Compound  Symmetry  Method  Remark  E − E(R-3m ordering) [meV per atom]
Hf3ZrS8  C2/m  HSE06+D3  -  0.010
Y$_2$BiTe  Fd-3m  WC  doubtful: it includes the strain energy of another functional's geometry  0.064